A 2D sheet of In4S2SeTe (-1% uniaxial strain in its plane, at right angles to a shortest lattice vector) was studied in GGA-PBEsol (remark: doubtful), where its hole eff. mass (directional harmonic avg.) equals 0.297 m₀.